First-principles data

## Hf2Zr2C [P-3m1, #164]
HSE12s results
lowest optical phonon frequency at Γ (imaginary shown as negative): 59.13 1/cm

## KInSe [Cmcm, #63]
PET-MAD-S 1.6 (machine-learned potential) results
ΔHf: -0.99 eV/atom

## MnRe3Ga4Si4 [I4mm, #107]
PBEsol results
volume per atom: 13.2 Å^3/atom

## MgCdS2 [R3m, #160], (0001) in-plane biaxial strain of +1.5%
PBEsol+D3(BJ) results
strain-induced change in total energy: 3.117 meV/atom
direction-averaged in-plane stress σip (positive for tension): 1.445 GPa